We ran r2SCAN on RhPd3B2 (rhodium palladium boride) (Pm, monoclinic) and found that its Rh 4d orbital occupancy per atom is 8.3, its centroid of the occupied Rh 4d PDOS (EF = 0) is -2.84 eV, its Pd 4d orbital occupancy per atom is 9.1, its centroid of the occupied Pd 4d PDOS (EF = 0) is -3.53 eV, its B 2p orbital occupancy per atom is 2.3 and its centroid of the occupied B 2p PDOS (EF = 0) is -4.71 eV.
We ran r2SCAN+rVV10 on GdInI (gadolinium indium iodide) (P-3m1, trigonal) and found that its Gd 5d orbital occupancy per atom is 2.0, its Gd 4f orbital occupancy per atom is 7.1, its occupied Gd 4f band centre relative to the VBM is -6.29 eV, its In 5s orbital occupancy per atom is 1.0, its occupied In 5s band centre relative to the VBM is -6.16 eV and its In 5p orbital occupancy per atom is 2.3.
We ran r2SCAN on YPt3Sb (yttrium platinum antimonide) (I4mm, tetragonal) and found that its Y 4d orbital occupancy per atom is 2.0, its centroid of the occupied Y 4d PDOS (EF = 0) is -3.28 eV, its Pt 5d orbital occupancy per atom is 9.0, its centroid of the occupied Pt 5d PDOS (EF = 0) is -3.67 eV, its Sb 5s orbital occupancy per atom is 1.6 and its centroid of the occupied Sb 5s PDOS (EF = 0) is -10.67 eV.
When orthorhombic InYO3 is calculated with r2SCAN, the Y 4d orbital occupancy per atom is 1.2, the occupied Y 4d band centre relative to the VBM is -2.39 eV, the In 5s orbital occupancy per atom is 0.5, the occupied In 5s band centre relative to the VBM is -4.83 eV, the In 5p orbital occupancy per atom is 0.7 and the occupied In 5p band centre relative to the VBM is -2.88 eV.
We ran r2SCAN on FrGa3 (I-4m2) and found that its Ga 4s orbital occupancy per atom is 1.1, its occupied Ga 4s band centre relative to the VBM is -5.96 eV, its Ga 4p orbital occupancy per atom is 2.1 and its occupied Ga 4p band centre relative to the VBM is -2.94 eV.
We ran r2SCAN+U on PbIn2CrF8 (lead indium chromium fluoride) (P-1, triclinic) and found that its In 5p orbital occupancy per atom is 0.8, its occupied In 5p band centre relative to the VBM is -4.00 eV, its Cr 3d orbital occupancy per atom is 4.3, its occupied Cr 3d band centre relative to the VBM is -1.21 eV, its F 2p orbital occupancy per atom is 5.6 and its occupied F 2p band centre relative to the VBM is -4.90 eV.
We ran r2SCAN+rVV10 on Tl2MgHgI6 (thallium magnesium mercury iodide) (R3, rhombohedral) and found that its Tl 6s orbital occupancy per atom is 2.0, its occupied Tl 6s band centre relative to the VBM is -3.98 eV, its Tl 6p orbital occupancy per atom is 1.0, its Hg 5d orbital occupancy per atom is 10, its occupied Hg 5d band centre relative to the VBM is -6.70 eV and its I 5p orbital occupancy per atom is 5.4.
When Ru3Sn2S2 (ruthenium tin sulfide) (R-3m, rhombohedral) is calculated with r2SCAN, the Ru 4d orbital occupancy per atom is 7.3, the centroid of the occupied Ru 4d PDOS (EF = 0) is -2.43 eV, the Sn 5s orbital occupancy per atom is 1.4, the centroid of the occupied Sn 5s PDOS (EF = 0) is -7.63 eV, the Sn 5p orbital occupancy per atom is 2.3 and the centroid of the occupied Sn 5p PDOS (EF = 0) is -3.50 eV.
We ran r2SCAN on Fr2Zn3F8 (C2/m) and found that its Zn 3d orbital occupancy per atom is 10, its occupied Zn 3d band centre relative to the VBM is -2.99 eV, its F 2p orbital occupancy per atom is 5.8 and its occupied F 2p band centre relative to the VBM is -2.38 eV.
We ran r2SCAN on Yb2Mn12P7 (P-6) and found that its Yb 5d orbital occupancy per atom is 2.3, its Yb 4f orbital occupancy per atom is 13.7, its centroid of the occupied Yb 4f PDOS (EF = 0) is -0.45 eV, its Mn 3d orbital occupancy per atom is 5.8, its centroid of the occupied Mn 3d PDOS (EF = 0) is -2.81 eV and its P 3p orbital occupancy per atom is 4.0.
When PtCrPaO6 (platinum chromium protactinium oxide) (P-31c, trigonal) is calculated with r2SCAN, the Pt 5d orbital occupancy per atom is 7.6, the occupied Pt 5d band centre relative to the VBM is -4.36 eV, the Cr 3d orbital occupancy per atom is 4.0, the occupied Cr 3d band centre relative to the VBM is -1.91 eV, the Pa 6d orbital occupancy per atom is 1.6 and the occupied Pa 6d band centre relative to the VBM is -4.49 eV.
When CuPtTe4 (copper platinum telluride) (P2/m, monoclinic) is calculated with r2SCAN+rVV10, the Cu 3d orbital occupancy per atom is 9.6, the centroid of the occupied Cu 3d PDOS (EF = 0) is -3.37 eV, the Pt 5d orbital occupancy per atom is 8.8, the centroid of the occupied Pt 5d PDOS (EF = 0) is -4.30 eV, the Te 5s orbital occupancy per atom is 1.9 and the centroid of the occupied Te 5s PDOS (EF = 0) is -11.62 eV.
We ran r2SCAN on Sc3CSe (P21/m) and found that its Sc 3d orbital occupancy per atom is 1.8, its centroid of the occupied Sc 3d PDOS (EF = 0) is -2.26 eV, its C 2p orbital occupancy per atom is 3.5, its centroid of the occupied C 2p PDOS (EF = 0) is -2.59 eV, its Se 4p orbital occupancy per atom is 4.8 and its centroid of the occupied Se 4p PDOS (EF = 0) is -4.74 eV.
When La8Ir4Au intermetallic (R-3m, rhombohedral) is calculated with r2SCAN, the Au 5d orbital occupancy per atom is 9.6 and the centroid of the occupied Au 5d PDOS (EF = 0) is -5.16 eV.
When fcc Ir (Fm-3m) is calculated with r2SCAN, the Ir 5d orbital occupancy per atom is 7.8 and the centroid of the occupied Ir 5d PDOS (EF = 0) is -4.02 eV.
When orthorhombic CaCsI3 (Pnma, orthorhombic) is calculated with r2SCAN+rVV10, the Cs 5p orbital occupancy per atom is 6.0, the occupied Cs 5p band centre relative to the VBM is -7.00 eV, the I 5p orbital occupancy per atom is 5.7 and the occupied I 5p band centre relative to the VBM is -0.97 eV.